First-principles data

We ran r2SCAN on bromine replacing arsenic in AlAs (aluminum arsenide) and found that its distance from the Br atom to its nearest neighbour, Al (charge +2) is 2.72 Å, its displacement of the Br atom from the lattice site (charge +2) is 0.04 Å, its distance from the Br atom to its nearest neighbour, Al (charge +1) is 2.64 Å, its displacement of the Br atom from the lattice site (charge +1) is 0.12 Å, its distance from the Br atom to its nearest neighbour, Al (charge 0) is 2.64 Å and its displacement of the Br atom from the lattice site (charge 0) is 0.09 Å.